DFT results

| formula | space group | method | result |
|---|---|---|---|
| Y2Mn2Te5 | C2/m | r2SCAN+rVV10 | maximum atomic magnetic moment μ_max 4.32 Bohr magnetons; magnetization 0.00 T; energy by which FM order is favored over the best competing order -61 meV per magnetic atom |
| YWO4 | P21/m | r2SCAN+U | magnetization M 0.00 μ_B/atom |